Calculated properties

TaMoS4 (tantalum molybdenum sulfide) (space group P-6m2), substitutional vanadium on the Mo site, under +1% of biaxial strain in the (0001) plane, 1 in 4; r²SCAN+rVV10; near-Fermi-level density of states (DOS, window half-width ≈ 0.4 eV): 0.422 states/eV per atom
Co2PtPdNi8 intermetallic (space group Pm); EAM (force field); Debye temperature (elastic): 370.8 K